Computed values

Q: What does r2SCAN ΔSCF on r2SCAN+rVV10 geometries give for a surface Ta atom (bonded to 3 N, and to O and 2 C of the adsorbate; 0.1 Å above the adsorbate-free surface's top heavy atom) beside reacted Mo(CO)6 (split into C5MoO5 (on Ta) and CO (on Ta)) on bare θ-TaN(0001), ending in Ta (coverage 1.12 per nm²) (remark: its lab check passed, but had no case like this; the surface is metastable, as it has a lower form; other products may be lower)?
A: The ΔE$_{B}$(Ta 4f7/2) relative to the substrate line is 0.02 eV, the Ta 4f7/2 BE shift from the substrate line (initial-state part only) is 0.36 eV and the Ta 4f7/2 final-state shift vs. the substrate line is -0.34 eV.